Computed values

1. glassy SiO₂ of low density, one Kr atom, energetically preferred site in one glass model, centered 3.53 Å from the nearest atom of the unperturbed network, closest approach Kr–O at 3.54 Å, guest at rest: r²SCAN+rVV10 (remark: the glass is a bond-switching model) largest harmonic wavenumber of the guest species with the host immobilized 40 cm⁻¹, 2nd highest guest harmonic frequency in the frozen-host approximation 30 cm⁻¹, harmonic wavenumber ν̃ of the 3rd highest guest mode in a rigid glass matrix 20 cm⁻¹